Calculated properties

[r²SCAN] CrFe5Al2 (space group I4/mmm, no. 139) (remark: doubtful: it relaxed to a cell whose proportions differ from the given one's by over 8%): bulk modulus = 153 GPa
[PET-OMat-S (machine-learned potential)] Hf2VSi2 (space group P4/mbm, no. 127): bulk modulus = 147 GPa
[r²SCAN] CdGa2O4 (space group P-42m, no. 111): bulk modulus = 101 GPa
[GAM] Sc4PbTe3 (space group Pm-3m): bulk modulus = 53 GPa